Calculations on WRu2Ni (space group P4/mmm) with HSE yield a K0 of 326 GPa.

Calculations on Pt2Cu3 (space group R-3m) with HSE yield a K0 of 188 GPa.